Q: What does HSE give for CoMn7 (Fm-3m, No. 225) (at the lattice parameters of CoNi7)?
A: The theoretical energy gap is 0.00 eV.

Q: What does GGA-PBEsol give for thortveitite-type In2Ge2O7 (C2/m) (+1.5% biaxial strain in the (001) plane)?
A: The lowest Γ-point phonon frequency excluding acoustic modes (imaginary reported as negative) is -41.49 cm-1, the average high-frequency dielectric constant is 4.040 and the long-wavelength index of refraction (isotropic average) is 2.010.

Q: What does HSE give for AuCCoSr2 (P4/mmm, No. 123)?
A: The density of electronic states g(E) within roughly 0.2 eV on either side of the Fermi level is 0.367 states/eV per atom, the modulus of rigidity (Hill average) is 32.86 GPa, the polycrystalline Young's modulus (Hill) is 84.56 GPa, the elastic tensor component C11 is 119.9 GPa, the elastic tensor component C12 is 26.74 GPa and the elastic tensor component C13 is 16.05 GPa.

Task: estimate the GGA-PBEsol result for BiBrI5InK2 (P1, No. 1) (remark: doubtful).
Answer: average high-frequency dielectric constant 6.209 and long-wavelength index of refraction (isotropic average) 2.492

Q: What does GGA-PBEsol give for rutile TiO2 (P42/mnm) (+5.4% shear strain between [110] and [001])?
A: The theoretical smallest valence-to-conduction band gap at the same k-point is 1.834 eV.
Experimentally, unstrained TiO2 (rutile, P42/mnm) has a smallest direct gap of 3.2 eV.

Q: What does r²SCAN give for PbPt3Si2Ti3 (Imm2, No. 44) (remark: doubtful)?
A: The CBM effective mass is 0.77 m_0.

Q: What does r²SCAN give for Ba5S2Se4Sr (C2/m, No. 12)?
A: The hole effective mass (harmonic mean over directions) is 0.554 m_0, the largest normal-mode wavenumber at the simulation cell's Brillouin-zone center is 198.4 cm-1 and the formation energy referenced to the Immm phases of Ba3SSe2 and Sr3SSe2 is 9.310 meV/atom.

Task: estimate the SevenNet-l3i5 (machine-learned potential) result for Mg4ZnO5 (R3m) (remark: without LO-TO splitting).
Answer: ω_max(Γ) 614 cm-1

Task: estimate the AM05 result for Cu2ZnSnS4 (I-42m) (+1.5% uniaxial strain along [100]) (remark: doubtful: the gap is so narrow that the bands may be crossed or inverted).
Answer: theoretical energy gap 0.05 eV

Task: estimate the HSE result for CsKSe (P4_2/mmc, No. 131) (at the lattice parameters of CsRbSe) (remark: without LO-TO splitting).
Answer: ω_max(Γ) 109 cm-1

Q: What does AM05 give for Cu3Sc (P6_3/mmc, No. 194)?
A: The E_f is -0.14 eV/atom.

Q: What does AM05 give for Cd3Hg2S4Te (R3m)?
A: The B0 is 53 GPa.

Task: estimate the GGA-PBEsol result for CaNSbY2 (P4/mmm, No. 123).
Answer: elastic tensor component C33 137.9 GPa, elastic tensor component C44 48.29 GPa, orientationally averaged unscreened plasma frequency 4.552 eV, intraband plasma frequency ωp (E ∥ ab) 4.501 eV, c-axis Drude plasma frequency 4.652 eV and direction-averaged ρλ 12.98 10⁻¹⁶ Ω m²

Q: What does GGA-PBEsol give for Ge3HfO8 (P2/m, No. 10)?
A: The theoretical smallest valence-to-conduction band gap at the same k-point is 1.518 eV.

Q: What does GGA-PBEsol give for Al5Nb3 (Fmm2, No. 42)?
A: The mean atomic volume is 16.5 Å³/atom.

Task: estimate the r²SCAN result for ScSr2 (R-3m, No. 166).
Answer: theoretical energy gap 0.00 eV

Task: estimate the GGA-PBEsol result for HfTiSi (I4/mmm).
Answer: E_f -0.78 eV/atom

Q: What does rVV10 give for BiBrSSr4Te (I-4m2, No. 119)?
A: The mean atomic volume is 34.9 Å³/atom.

Q: What does mBJ give for CaHMgP (P4/nmm, No. 129)?
A: The hole effective mass (harmonic mean over directions) is 1.034 m_0.

Task: estimate the r2SCAN+D3(BJ) result for AsBi3Se6 (R3m, No. 160) ((0001) in-plane biaxial strain of -1%).
Answer: relative change in the (0001) interplanar spacing 1.048 %

Task: estimate the DD-PBE0 result for F6LiRu (P312, No. 149) ((11-20) in-plane biaxial strain of +3%).
Answer: maximum local spin moment 1.981 μB

Task: estimate the GGA-PBEsol result for TaCuPtPd (I-4m2).
Answer: elastic tensor component C13 200.6 GPa, elastic tensor component C33 332.4 GPa, elastic tensor component C44 102.8 GPa, orientationally averaged unscreened plasma frequency 4.002 eV, intraband plasma frequency ωp (E ∥ ab) 4.595 eV and c-axis Drude plasma frequency 2.412 eV

Q: What does r²SCAN give for hawleyite (cadmium sulphide) (+3% biaxial strain parallel to (111), zero out-of-plane strain)?
A: The mean NN distance is 2.586 angstrom, the minimum first-shell distance around S is 2.586 angstrom and the longest S–X distance (X = first-shell neighbor) is 2.603 angstrom.

Q: What does GGA-PBEsol give for Ti2CuAl (Pmmm)?
A: The lowest Γ-point phonon frequency excluding acoustic modes (imaginary reported as negative) is 157.7 cm-1, the electron-phonon coupling strength λ is 0.481 and the electron mean free path at room temperature is 3.852 nm.

Q: What does rSCAN give for cubic zirconium nitride (+2.25% shear deformation between [001] and [110])?
A: The density of electronic states g(E) within roughly 0.2 eV on either side of the Fermi level is 0.321 states/eV per atom, the mean carrier speed at the Fermi energy is 10.37 10⁵ m/s, the strain energy is 2.174 meV/atom and the shear stress is 2.628 GPa.

Task: estimate the GGA-PBEsol result for Mg2Rh4SiZn (P4/mmm, No. 123).
Answer: lowest Γ-point phonon frequency excluding acoustic modes (imaginary reported as negative) 121.1 cm-1, phonon resistivity ρph perpendicular to c at room temperature 4.763 micro-ohm cm, c-axis ρe-ph at room temperature 4.761 micro-ohm cm, electron-phonon coupling strength λ 0.131 and electron mean free path at room temperature 25.32 nm

Q: What does r²SCAN give for Au2Ta3 (I4/mmm, No. 139)?
A: The density of electronic states g(E) within roughly 0.2 eV on either side of the Fermi level is 0.567 states/eV per atom.

Task: estimate the B3PW91 result for Si7Sn (Amm2, No. 38) (+2.25% [001] uniaxial strain, lateral dimensions fixed).
Answer: theoretical smallest valence-to-conduction band gap at the same k-point 1.495 eV

Q: What does r²SCAN give for NOP (I2_12_12_1, No. 24) ((010) in-plane biaxial strain of -3%)?
A: The mean atomic volume is 11.7 Å³/atom.

Task: estimate the GGA-PBEsol result for Ge4Ni2TiZr (P4mm, No. 99).
Answer: B0 135 GPa

Q: What does PET-OMat-S (machine-learned potential) give for CaHN2Sr (P-1, No. 2)?
A: The mean atomic volume is 16.5 Å³/atom.

Task: estimate the r²SCAN result for LuN2OTa (Pmc2_1, No. 26).
Answer: mean atomic volume 12.4 Å³/atom